1. MgLi2SnSe3Te (Cm): r²SCAN effective mass of electrons 0.27 m0
2. Pb3Ta2O8 (R-3m): r²SCAN effective mass of electrons 1.50 m0
3. CsB3S5 (P1): AM05 effective mass of electrons 1.16 m0
4. RbNa2SbO4 (I-42m): r2SCAN+D3(BJ) effective mass of electrons 0.46 m0
5. BiSbS2F2 (Pmn2_1): LDA effective mass of electrons 0.53 m0
6. LuSc3O6 (R3): HSE06 effective mass of electrons 1.82 m0
7. ScYSe3 (P21/m): optB88-vdW (remark: doubtful) effective mass of electrons 0.85 m0
8. BaAuSeF (P4/nmm): SG4 effective mass of electrons 0.22 m0
9. FrInO2 (I-42d): PBEsol effective mass of electrons 0.25 m0
10. TlHSe (P-1): LDA (remark: doubtful: it relaxed to a cell whose proportions differ from the given one's by over 8%) effective mass of electrons 0.21 m0
11. Rb2AuI (R-3m): PBEsol (remark: doubtful) effective mass of electrons 0.49 m0
12. BeZnCdS2Se (P2_1): LDA effective mass of electrons 0.20 m0
13. KLaSTe (R3m): PBEsol effective mass of electrons 0.62 m0
14. Cd4SSe2Te (I-42m): PBEsol effective mass of electrons 0.06 m0
15. CsK2Br3 (Immm): rSCAN effective mass of electrons 0.38 m0
16. Ag3VS2Se2 (Cmm2): HSE06 (remark: doubtful) effective mass of electrons 2.15 m0
17. In3GaSe2S2 (Cm): rVV10 (remark: doubtful) effective mass of electrons 0.22 m0
18. ScPbO2Cl (I4mm): MVS effective mass of electrons 1.79 m0
19. CaMg3C8 (Immm): r²SCAN effective mass of electrons 0.46 m0
20. Mg2CdZnSe4 (Cm): r2SCAN+D3(BJ)-ATM effective mass of electrons 0.17 m0
21. CsMgAuSeS (C2/m): PBEsol effective mass of electrons 0.39 m0
22. ZnHgSn2O6 (R3): PBEsol effective mass of electrons 0.13 m0
23. Al3As2Sb (P31m): TASK effective mass of electrons 0.18 m0
24. CuAl5O8 (F-43m): LDA effective mass of electrons 0.38 m0